Calculated properties

Compound	System	Method	Remark	E_C − E_F at the interface that the polarisation points away from [eV]	Electron barrier height for polarization directed toward the interface [eV]	Hole barrier Φ_h at the interface with negative bound polarization charge [eV]	p-type Schottky barrier with polarisation pointing towards the interface [eV]
ferroelectric o-phase (Pca21) HfO2 (111) layer between two grounded Ru (0001) contacts	6 cation planes thick, hcp Ru strained to fit the film, abrupt single-domain model, polarization counted from cubic fluorite, with 1/2 O removed and 1/2 N added for each outermost cation at its top interface, polarized toward the top interface	PBEsol with a finer k-mesh on r2SCAN+rVV10 geometries	the same calculation in HSE06 missed its lab check	1.75	1.67	2.60	2.69